DFT results

## As$_{2}$HKO$_{6}$ in P2$_{1}$/c
r2SCAN results
calculated energy gap: 3.83 eV

## La$_{2}$MgAl$_{7}$ intermetallic in P-4m2
r2SCAN results
orbital-resolved DOS at E$_{F}$ for La 5d (eV⁻¹ per La atom): 0.99
orbital-resolved DOS at E$_{F}$ for La 4f (eV⁻¹ per La atom): 0.20
orbital-resolved DOS at E$_{F}$ for Al 3p (eV⁻¹ per Al atom): 0.29

## cesium thorium uranium oxide Cs$_{2}$ThU$_{3}$O$_{12}$ in R-3m
r2SCAN results
mean atoms-in-molecules (AIM) basin volume for Cs: 42.5 Å3
mean atoms-in-molecules (AIM) basin volume for Th: 18.4 Å3
mean atoms-in-molecules (AIM) basin volume for U: 14.3 Å3
mean atoms-in-molecules (AIM) basin volume for O: 17.6 Å3

## silver platinum indium oxide AgPtInO$_{4}$ in Imma
r²SCAN shifted to the HSE06 gap results
static refractive index n(0): 2.36
clamped-ion dielectric permittivity ε(∞): 5.56
RI at 589 nm: 2.53
optical birefringence (λ → ∞): 0.079
Δn at 589 nm: 0.068
optical absorption edge at 1 μm⁻¹ (direct transitions only): 2.71 eV